First-principles data

rock salt ZnO with Na on 16.7% of the cation sites and Ga on 16.7% of the cation sites, stress-free, one quasi-random Zn32Na8Ga8O48 cell / LDA (remark: not checked against measurements) / lattice parameter a 4.235 angstrom
reaction dmap* → CH3N(CH2)CH2CH(CH3)O* + H* on Al/Cu-terminated θ-CuAl2(101), dmap: 1-dimethylamino-2-propoxide / harmonic transition-state theory on rev-vdW-DF2 (remark: this method missed its lab check on barriers) / lg(k_fwd/s⁻¹) at 200 °C -3.5 / lg(k_fwd/s⁻¹) at 300 °C -0.6 / lg(k_fwd/s⁻¹) at 400 °C 1.4
elementary step AlH3(N(CH3)3)(ads) → AlH2(N(CH3)3)(ads) + H(ads) on Mo(110) bearing a F precoverage of 10.7 nm⁻², supercell area of 1.12 nm² / RPBE//rev-vdW-DF2 (remark: the layer has a lower arrangement that the search missed; the layer rearranges into a higher form than its reference, and a lower one may exist) / TS energy vs. gas-phase reactant -2.11 eV / TS energy shift, covered minus clean surface, gas-referenced 0.40 eV
non-crystalline Ga-Zn oxide of metal composition Ga:Zn = 2:1, Ga atom (bonded to 4 O; 3.70 Å from the defect) at an O vacancy (charge +2; the missing O was bonded to 2 Ga and 2 Zn; nearest metals Ga at 2.1 Å, Ga at 2.3 Å, Zn at 2.4 Å, Zn at 2.7 Å and Ga at 3.6 Å) / LAK on r²SCAN geometries (remark: such values missed their lab check; a learned potential made the glass) / gallium-71 quadrupolar coupling C_Q -14.6 MHz
amorphous phase of In-Ga-Zn-O with 1:1:2 cation stoichiometry, Ga atom (bonded to 4 O; 3.58 Å from the defect) at interstitial H (charge -1; as H on metal; nearest metals Zn at 1.6 Å, Zn at 1.9 Å, Ga at 2.5 Å, Zn at 2.6 Å and Ga at 3.0 Å) / HSE06 on r²SCAN geometries (remark: such values missed their lab check; a learned potential made the glass; usually not the lowest form at this charge) / gallium-71 quadrupolar coupling C_Q -17.1 MHz
GaAs, V_As-C_As associate, charge -1, spin 1/2, about C1 symmetry, nucleus: C with 4 Ga at 1.98 to 2.07 Å, part of the defect, 4.67 Å from the atom with the most spin / r²SCAN on HSE06 geometries (remark: this charge is never the stable one; in a test radical the isotropic part was over 25% off the all-electron value) / isotropic ¹³C hyperfine coupling constant 0.21 MHz / axial component b of the carbon-13 hyperfine tensor (A∥ = a + 2b) 0.33 MHz
cubic SrTiO3 (space group Pm-3m, no. 221), Rh_Sr / r²SCAN (remark: the spin is unsure) / unpaired-spin count for q = +3 0.0 / unpaired-spin count for q = +2 1 / unpaired-spin count for q = +1 0.0 / unpaired-spin count for q = 0 1 / unpaired-spin count for q = -1 0.0 / m_loc(Rh), q = +2, PAW-sphere projection 0.67 μB
MoSi2 (space group I4/mmm, no. 139), vacancy-mediated migration of rhenium, Mo sublattice, paired with V_Mo, rich limits at the elemental references or the onset of spontaneous vacancy formation, other compounds not considered / PBEsol on r²SCAN geometries (remark: the same calculation in r2SCAN missed its lab check; may not be converged with the cell's size; a structure wasn't relaxed in its final electronic state; an upper bound; diffusion in real samples may be far faster) / Mo-rich activation energy for diffusion via equilibrium vacancies 10.11 eV / Si-rich activation energy for diffusion via equilibrium vacancies 8.30 eV
non-crystalline In-Ga oxide of metal composition In:Ga = 2:1, Ga atom (bonded to 4 O; to 5 O without the defect; 3.98 Å from the defect) at an O vacancy holding two H (charge 0; as two H on metals; the missing O was bonded to 2 In and 2 Ga; nearest metals Ga at 2.0 Å, Ga at 2.0 Å, In at 2.6 Å, In at 2.6 Å and Ga at 3.5 Å) / HSE06 on r²SCAN geometries (remark: such values missed their lab check; a learned potential made the glass) / gallium-71 quadrupolar coupling C_Q 24.5 MHz
one Cs adatom on free-standing monolayer 1H-MoS2 with three vacant S columns around one ring / r²SCAN+rVV10 (remark: not checked against measurements) / activation energy for penetration of the sheet from the site where it lands 6.09 eV
clean (010)-oriented NiSi surface (Pnma convention, b shorter than a and c), F atom (bonded to Si of the surface) of reacted hexafluorobutadiene (split into C4F5 (on Ni and Si) and F (on Si)), coverage = 0.89/nm2 / PBEsol ΔSCF on r²SCAN+rVV10 geometries (remark: not checked against measurements; the thin slab distorts; the surface is metastable, as it has a lower form; other products may be lower) / ΔEB(F 1s) + Φ(adsorbate-free surface), relative to gaseous C4F6 F bonded to C at 1.35 Å -3.98 eV
lone zirconium adatom on suspended monolayer 1H-MoTe2 with a molybdenum monovacancy / HSE06+rVV10 on r²SCAN+rVV10 geometries (remark: the same calculation in r2SCAN+rVV10 missed its lab check) / E_sheet + E_free atom − E_sheet+atom at the most stable site 11.56 eV / saddle-point energy for permeation relative to the free atom -5.00 eV / energy relative to an adatom on the pristine sheet at its deepest site -8.97 eV / ETS for penetration vs. adatom on the pristine sheet -2.42 eV
TiN (space group Fm-3m), (223) surface, unreconstructed, vicinal to Ti-ended (111), lowest-energy edge termination in PBEsol at midway chemical potentials, whose least coordinated atom is N with 3 neighbours, with 1.3 more N atoms per period than the crystal and its terraces would have / PBEsol (remark: not checked against measurements) / E_surf (chemical potentials midway between the pure elements' limits) 3.53 J m-2
non-crystalline Ga-Zn oxide of metal composition Ga:Zn = 1:2, Zn atom (neighbours O at 1.95, 1.97 and 2.02 Å; nearest metal Zn at 2.59 Å; 1.95 Å from the defect) with the most spin in its sphere at an O vacancy holding one H (charge 0; as H on metal; the missing O was bonded to 1 Ga and 3 Zn; nearest metals Zn at 1.7 Å, Zn at 2.0 Å, Zn at 2.1 Å, Ga at 2.2 Å and Zn at 3.3 Å) / HSE06 on r²SCAN geometries (remark: a learned potential made the glass; this form is never the stable one in HSE06) / atomic s spin population ρs in the PAW sphere 0.072 electrons / p spin population ρp inside the atom's PAW sphere 0.059 electrons / d-projected spin population within the atomic PAW sphere 0.002 electrons
monoclinic ZrO2 (space group P21/c, no. 14), Ga_Zr-Cl_O associate, charge -1, spin 1/2, on the O site with 3 Zr at a mean 2.09 Å, about C1 symmetry, nucleus: Zr with 7 O at 2.07 to 2.27 Å, 3.18 Å from the atom with the most spin / PBEsol on HSE06 geometries (remark: this charge is never the stable one) / N↑ − N↓ in the atom's Voronoi cell 0.153 electrons
diffusion of the Ni vacancy along the coincidence interface of Si-terminated NiSi2(111) with N-terminated TiN(111), domain-matched at 7:12 surface unit cells, 10.9° twist, TiN carrying strains of -2.8% and -2.8% / RPBE (remark: the same calculation in r2SCAN missed its lab check; an idealized interface) / E_seg relative to the same defect in bulk NiSi2 (negative = bound) -1.47 eV
AlF adlayer on Al-terminated tetragonal D0₂₃ ZrAl3(110), supercell area of 1.47 nm² / rev-vdW-DF2 (remark: not checked against measurements; lies above a mixture of thinner and denser layers in rev-vdW-DF2) / average adsorption energy per adsorbate at a coverage of 2.0 nm⁻² (negative if bound) -1.82 eV / average adsorption energy per adsorbate at a coverage of 4.1 nm⁻² (negative if bound) -1.80 eV / average adsorption energy per adsorbate at a coverage of 6.1 nm⁻² (negative if bound) -1.85 eV / average adsorption energy per adsorbate at a coverage of 8.2 nm⁻² (negative if bound) -1.88 eV
gaseous Sn(OH)(Me-amd), name: (N,N'-dimethylacetamidinato)(hydroxo)tin / G0W0@ωB97X-D3(BJ)//ωB97X-D3(BJ) / BE of occupied level 1 (levels counted from the highest, degeneracies grouped) 8.3 eV
Si, C_i-Pt_Si associate, N↑ − N↓ equivalent to 0 μB at q = 0 and 1 μB at q = -1, higher-lying local minimum at q = 0 / DD-r²SCAN (remark: the same atoms are lower as another defect; a lower electronic state was found; the carrier changes its orbital on the way; from an extrapolated curve; such barriers missed their lab check, and real ones can be far lower) / electron capture barrier Eb (classical, CCD, initial charge state q = 0) 0.00 eV / classical hole trapping barrier from configuration-coordinate potential energy curves, defect charge -1 before capture 0.00 eV
OH⁻-induced Ge-H bond rupture in the GeH2(GeH3)-H germanium cluster, with N(CH3)4⁺, in water, 3 additional explicit water molecules, 1 M preassociated etchant, direct pathway without an adduct, not the lowest pathway found / ωB97M-V/C-PCM//B3LYP-D4 (remark: this method missed its lab check; ωB97M-V's barriers for Ge and SiGe are far above those from measured etch rates) / largest free energy barrier at 25 °C measured from the reactants or any preceding minimum 131.1 kJ mol⁻¹
monoclinic Ga2O3, V_Ga-Ca_Ga associate, on Ga bonded to 4 O at 1.84 Å on average and Ga bonded to 6 O at 2.00 Å on average, magnetization 2 μB per cell at charge 0 and 1 μB per cell at charge -1 / DD-r²SCAN (remark: the same atoms are lower as another defect; the host also self-traps holes; such barriers missed their lab check, and real ones can be far lower) / non-radiative hole-capture barrier by Marcus theory, starting from charge state -1 0.25 eV
Ge, N_Ge-B_Ge associate, at the measured lattice, charge 0, C3v symmetry, atom: the defect's N, with 3 Ge as neighbours / r²SCAN / largest wavenumber from the one-atom partial Hessian (rest of the lattice frozen) 526 1/cm / single-atom vibrational frequency along the axis of intermediate stiffness with all other atoms frozen 525 1/cm / lowest vibrational wavenumber from the single-atom partial Hessian (all other atoms frozen) 249 1/cm
amorphous In-Ga-Zn oxide (In:Ga:Zn = 3:2:1), O atom (bonded to 1 In, 1 Ga and 1 Zn; 3.22 Å from the defect) at interstitial H (charge -1; as a hydroxyl; nearest metals Ga at 2.4 Å, In at 2.7 Å, Ga at 2.8 Å, Ga at 3.0 Å and Ga at 3.0 Å) / r²SCAN (remark: not checked against measurements; a learned potential made the glass; metals trap two of the electrons, and in HSE06 such forms are almost never as stable as charge +1; without the cell's charged background, about 0.2 eV higher per unit of positive charge; with the core hole its sign may differ) / initial-state O 1s core-level binding energy shift relative to the O average in the defect-free film -0.05 eV / initial-state O 1s core-level shift (CLS) from the same atom's binding energy in the pristine structure -0.15 eV
cubic Y2O3 (space group Ia-3), F on O's site next to Hf on Y's site, charge -1, spin 1/2, on the Y site with 6 O at a mean 2.28 Å, about C1 symmetry, nucleus: Y with 6 O at 2.24 to 2.39 Å, 3.77 Å from the atom with the most spin / HSE06 / N↑ − N↓ in the atom's Voronoi cell 0.146 electrons / s contribution to the site's PAW-sphere spin magnetisation 0.006 electrons / p contribution to the site's PAW-sphere spin magnetisation 0.022 electrons / d-orbital spin population in the atom's PAW sphere 0.067 electrons / atomic f spin population ρf (PAW sphere) 0.004 electrons